1H-CaAlSi [P-6m2], (11-20) surface, 16.8 Å film by r2SCAN (remark: doubtful: it includes the strain energy of another functional's geometry) -> surface energy σ 1.07 J m⁻²
dhcp aluminum [P6₃/mmc], (0001)-oriented surface, 7.1 Å slab by PET-OMat-S (machine-learned potential) -> surface energy σ 0.74 J m⁻²; vs experimental value: Al (Fm-3m): mean surface energy = 1.14 J/m² (at 23-32% of melting temperature, possibly oxidized surface, void annealing)
Ta₃WMo₂ [Amm2], (010)-oriented surface, 4.8 Å slab by PET-OMAD-S (machine-learned potential) -> surface energy σ 3.34 J m⁻²
HfTi₂N₃ [C2/c], (010)-oriented surface, 13.8 Å slab by PET-OMat-S (machine-learned potential) -> surface energy σ 2.44 J m⁻²
Ge₂N₂O [Cmc2₁], (010)-oriented surface, 11.7 Å slab by PBE+D3(BJ) (remark: doubtful: it includes the strain energy of another functional's geometry) -> surface energy σ 1.65 J m⁻²
Ca3CdO4 [P4/mmm], (110) surface, 7.1 Å film by PBEsol -> surface energy σ 0.71 J m⁻²
elemental silver, (001)-oriented surface, 4.0 Å slab by r2SCAN (remark: doubtful: it includes the strain energy of another functional's geometry) -> surface energy σ 1.01 J m⁻²; vs experimental value: Ag (Fm-3m): mean surface energy = 1.14 J/m²
gallium antimonide [I-4m2], (100)-oriented surface, 10.9 Å slab by PET-MAD-S 1.6 (machine-learned potential) -> surface energy σ 0.35 J m⁻²
NiAs-type chromium monotelluride, (11-20)-oriented surface, 6.1 Å slab by PBEsol -> surface energy σ 0.72 J m⁻²
Ag4WO4 [I4/mmm], (001) surface, 9.7 Å film by LDA -> surface energy σ 0.33 J m⁻²
PbSnTe₃ [R3m], (11-20)-oriented surface, 8.7 Å slab by PET-OMAD-S (machine-learned potential) -> surface energy σ 0.31 J m⁻²
ε-tantalum mononitride [P-62m], (10-10)-oriented surface, 12.0 Å slab by PBEsol -> surface energy σ 3.00 J m⁻²